Q: What does r²SCAN+rVV10 give for a full inhibitor layer of (dimethylamino)trimethylsilane (bound by SiMe3(NMe2) + H* → SiC3H9* + C2H7N) on Si₀.₅Ge₀.₅(100)-(2×1) with the dangling bond of each dimer atom saturated by one H (1.22 nm² slab cell, inhibitor loading 2.4 molecules/nm²) (remark: this layer may not form)?
A: The mean length of the Si-Ge bonds to the surface is 2.40 Å, the mean Bader charge of a molecule's largest adsorbed fragment is 0.28 e and the change in the cell's dipole moment from the uninhibited surface (positive if its positive end points outward) is 0.51 e Å.